[TASK on r²SCAN geometries] P-doped Si3Ge (P-4m2, 1.04% of Si sites substituted, 3.8×10²⁰ cm⁻³), ordered alloy, neutral-dopant supercell, site adjacent to 4 Si atoms, cell held at the pristine r2SCAN lattice, -42m point symmetry at the site, spin-orbit coupling omitted (remark: not checked against measurements; another form is close in energy, and other methods may prefer it): v_doped/v_undoped (band velocity at the Fermi surface, supercell folding corrected) = 1.01, spectral weight of the unfolded band at the Fermi surface = 99 %, phosphorus admixture in the band at the Fermi energy = 1.0 %, host band weight on the substitution site before doping (at the Fermi surface) = 0.3 %
[TASK on r²SCAN geometries] Ti_Ge-doped rutile-type GeO2 (P42/mnm) at 6.25% Ge-site occupancy (2.2×10^21 cm^-3), regularly spaced neutral dopants, constrained to the pristine r2SCAN cell, no SO coupling (remark: not checked against measurements): doped-to-undoped conduction band velocity ratio at the filling level for one electron per dopant, corrected for supercell band folding = 0.98, unfolded CB spectral weight at EF assuming 1 e⁻ per dopant = 88 %, Ti-derived fraction of the conduction band (CB) at the nominal Fermi level for one electron per impurity = 3.1 %, projected weight of the undoped conduction band on the atom to be replaced, at the level one electron per dopant would reach = 3.5 %
[HSE06 on r²SCAN geometries] Mg-doped GaSb (F-43m, 6.25% of Ga sites substituted, 1.1×10²¹ cm⁻³), periodic dopant array, charge state q = 0, cell fixed to the undoped r2SCAN+rVV10 lattice, no SOC (remark: not checked against measurements): v_doped/v_undoped (band velocity at the Fermi surface, supercell folding corrected) = 0.95, spectral weight of the unfolded band at the Fermi surface = 90 %, magnesium admixture in the band at the Fermi energy = 0.8 %, host band weight on the substitution site before doping (at the Fermi surface) = 1.5 %
[LAK on r²SCAN geometries] heavily Ga-doped Si3Ge (P-4m2) with 1.56% substitution on the Ge sublattice (1.9×10²⁰ cm⁻³), non-SOC calculation, ordered alloy host at its undoped r2SCAN lattice constants, periodic neutral impurity array (remark: not checked against measurements): v_doped/v_undoped (band velocity at the Fermi surface, supercell folding corrected) = 0.98, spectral weight of the unfolded band at the Fermi surface = 81 %, gallium admixture in the band at the Fermi energy = 3.1 %, host band weight on the substitution site before doping (at the Fermi surface) = 0.5 %
[DFT (r2SCAN)] ZnO:Pb (P6₃mc) with [Pb] = 5.9×10²⁰ cm⁻³ (1.39% of Zn sites), regularly spaced neutral dopants, constrained to the pristine r2SCAN cell, no SO coupling (remark: not checked against measurements): doped-to-undoped conduction band velocity ratio at the filling level for one electron per dopant, corrected for supercell band folding = 0.95, unfolded CB spectral weight at EF assuming 1 e⁻ per dopant = 87 %, Pb-derived fraction of the conduction band (CB) at the nominal Fermi level for one electron per impurity = 2.2 %, projected weight of the undoped conduction band on the atom to be replaced, at the level one electron per dopant would reach = 0.6 %
[HSE06 on r²SCAN geometries] hexagonal wurtzite-phase CdSe, space group P6₃mc (No. 186), with In on 6.25% of the Cd sites (1.1×10^21 cm^-3), periodic dopant array, charge state q = 0, cell fixed to the undoped r2SCAN+rVV10 lattice, no SOC (remark: not checked against measurements; the mass is rough, as the band is strongly mixed): v_doped/v_undoped (band velocity at the Fermi surface, supercell folding corrected) = 0.97
[LAK on r²SCAN+rVV10 geometries] 2H-MoSe2 (P63/mmc) doped on the Se site to O/(O + Se) = 6.25% (2.0×10²¹ cm⁻³), layered crystal in bulk form, neutral dopant superlattice, r2SCAN+rVV10 cell parameters of the undoped host, SOC excluded (remark: not checked against measurements): doped-to-undoped conduction band velocity ratio at the filling level for one electron per dopant, corrected for supercell band folding = 0.82, unfolded CB spectral weight at EF assuming 1 e⁻ per dopant = 85 %, O-derived fraction of the conduction band (CB) at the nominal Fermi level for one electron per impurity = 1.3 %, projected weight of the undoped conduction band on the atom to be replaced, at the level one electron per dopant would reach = 1.0 %
[HSE06 on r²SCAN geometries] Zn-doped GaSb (F-43m, 6.25% of Ga sites substituted, 1.1×10²¹ cm⁻³), periodic dopant array, charge state q = 0, cell fixed to the undoped r2SCAN+rVV10 lattice, no SOC (remark: not checked against measurements): v_doped/v_undoped (band velocity at the Fermi surface, supercell folding corrected) = 1, spectral weight of the unfolded band at the Fermi surface = 94 %, zinc admixture in the band at the Fermi energy = 2.3 %, host band weight on the substitution site before doping (at the Fermi surface) = 1.5 %
[HSE06 on r²SCAN geometries] Si-doped GaP (F-43m, 6.25% of P sites substituted, 1.5×10²¹ cm⁻³), regularly spaced neutral dopants, constrained to the pristine r2SCAN cell, no SO coupling (remark: not checked against measurements; the mass is rough, as the band is strongly mixed): v_doped/v_undoped (band velocity at the Fermi surface, supercell folding corrected) = 1.03
[DFT (r2SCAN)] c-SrTiO3:Sn (Pm-3m) with Sn_Ti on 6.25% of Ti sites, 1.0×10²¹ cm⁻³, regularly spaced neutral dopants, constrained to the pristine r2SCAN cell, no SO coupling (remark: not checked against measurements; forms that distort the whole host were lower): doped-to-undoped conduction band velocity ratio at the filling level for one electron per dopant, corrected for supercell band folding = 1, unfolded CB spectral weight at EF assuming 1 e⁻ per dopant = 70 %, Sn-derived fraction of the conduction band (CB) at the nominal Fermi level for one electron per impurity = 0.0 %, projected weight of the undoped conduction band on the atom to be replaced, at the level one electron per dopant would reach = 6.0 %
[HSE06 on r²SCAN geometries] In-site-doped InSb (F-43m) with 4.5×10²⁰ Cd atoms per cm³ (3.12% of that sublattice), periodic dopant array, charge state q = 0, cell fixed to the undoped r2SCAN+rVV10 lattice, no SOC (remark: not checked against measurements): v_doped/v_undoped (band velocity at the Fermi surface, supercell folding corrected) = 1, spectral weight of the unfolded band at the Fermi surface = 97 %, cadmium admixture in the band at the Fermi energy = 1.3 %, host band weight on the substitution site before doping (at the Fermi surface) = 0.6 %
[TASK on r²SCAN geometries] Pb-doped InGaZnO4 (R3m, 6.25% of Ga sites, 7.7×10²⁰ cm⁻³), Ga and Zn ordered into separate layers, periodic impurities in the neutral charge state, lattice vectors from r2SCAN before doping, SOC off (remark: not checked against measurements): doped-to-undoped conduction band velocity ratio at the filling level for one electron per dopant, corrected for supercell band folding = 0.93, unfolded CB spectral weight at EF assuming 1 e⁻ per dopant = 82 %, Pb-derived fraction of the conduction band (CB) at the nominal Fermi level for one electron per impurity = 2.8 %, projected weight of the undoped conduction band on the atom to be replaced, at the level one electron per dopant would reach = 1.1 %
[LAK on r²SCAN geometries] rhombohedral InGaZnO4 (R3m) with As substituting for 11.1% of the Zn (1.4×10²¹ dopants per cm³), Ga/Zn layered crystal (distinct Ga and Zn layers), neutral dopant superlattice, pristine r2SCAN lattice constants, dopant site symmetry 1, without spin-orbit coupling (remark: not checked against measurements; another form is close in energy, and other methods may prefer it): v_doped/v_undoped (band velocity at the Fermi surface, supercell folding corrected) = 0.94, spectral weight of the unfolded band at the Fermi surface = 87 %, arsenic admixture in the band at the Fermi energy = 1.7 %, host band weight on the substitution site before doping (at the Fermi surface) = 0.9 %
[LAK on r²SCAN+rVV10 geometries] 2H-MoTe2 (P63/mmc) doped on the Te site to O/(O + Te) = 6.25% (1.6×10²¹ cm⁻³), layered crystal in bulk form, neutral dopant superlattice, r2SCAN+rVV10 cell parameters of the undoped host, SOC excluded (remark: not checked against measurements): doped-to-undoped conduction band velocity ratio at the filling level for one electron per dopant, corrected for supercell band folding = 0.64, unfolded CB spectral weight at EF assuming 1 e⁻ per dopant = 75 %, O-derived fraction of the conduction band (CB) at the nominal Fermi level for one electron per impurity = 1.5 %, projected weight of the undoped conduction band on the atom to be replaced, at the level one electron per dopant would reach = 1.1 %
[HSE06 on r²SCAN geometries] Pmc21 MgZnO2 doped with 1.3×10^21 cm^-3 Al on Zn sites (6.25% substitution), non-SOC calculation, ordered alloy host at its undoped r2SCAN lattice constants, periodic neutral impurity array (remark: not checked against measurements): v_doped/v_undoped (band velocity at the Fermi surface, supercell folding corrected) = 1.03, spectral weight of the unfolded band at the Fermi surface = 99 %, aluminum admixture in the band at the Fermi energy = 0.8 %, host band weight on the substitution site before doping (at the Fermi surface) = 1.9 %
[LAK on r²SCAN geometries] Ge-doped BP (F-43m, 3.12% of B sites substituted, 1.3×10²¹ cm⁻³), regularly spaced neutral dopants, constrained to the pristine r2SCAN cell, no SO coupling (remark: not checked against measurements): v_doped/v_undoped (band velocity at the Fermi surface, supercell folding corrected) = 1.01, spectral weight of the unfolded band at the Fermi surface = 81 %, germanium admixture in the band at the Fermi energy = 6.3 %, host band weight on the substitution site before doping (at the Fermi surface) = 1.2 %